DFT results

SrYAgCl6 (P-31c) / r2SCAN+rVV10 / mean atomic volume: 28.1 Å³/atom
C9H12ClCuN5O6 (P-1) / r2SCAN+rVV10 shifted to the HSE06 gap / real part of the refractive index at 589 nm with the electric field 17° off the b axis: 1.55 / index of refraction at 589 nm along a principal axis tilted 15° from a: 1.77 / 589 nm refractive index for polarization 13° off the c-axis: 2.04
Rb3Pd2Br7 (I4/mmm) / r2SCAN+rVV10 shifted to the HSE06 gap / n(0): 3.19 / optical dielectric constant: 10.2 / real refractive index (589 nm): 2.50 / static electronic birefringence: 0.963 / Δn at 589 nm: 0.492 / absorption threshold for vertical transitions at α = 1 μm⁻¹: 1.58 eV
hilgardite-type Eu2B5O9Br / r2SCAN / splitting between the top valence band and the next same-spin band: 0.00 eV
Ag5Al3 (P-1) / r2SCAN / ε2^inter(0.5 eV): 62 / ε2^inter(0.75 eV): 40 / ε2^inter(1 eV): 34 / ε2^inter(1.25 eV): 30 / ε2^inter(1.5 eV): 28 / ε2^inter(2 eV): 21
RhPt2Al3 (P4/mmm) / r2SCAN / ρλ along the worst axis: 11.5 ×10⁻¹⁶ Ω m²
Y4N2Te3 (C2/m) / r2SCAN+rVV10 / computed bandgap energy: 0.77 eV
Ni2RhBi4 (C2/m) / r2SCAN / ε2^inter(3 eV): 17 / ε2^inter(5 eV): 5.9